Calculated properties

When amorphous InGaZnO$_4$ with an O vacancy (structure 7, 168 atoms per cell, E$_F$ = E$_C$, μ = ½E(O$_2$)) is calculated with r²SCAN (remark: a learned potential made the glass; not checked against measurements), the ΔE$_f$ of the most stable configuration among the sites, q = +2 is 1.72 eV and the ΔE$_f$ of the most stable configuration among the sites, q = 0 is 2.66 eV.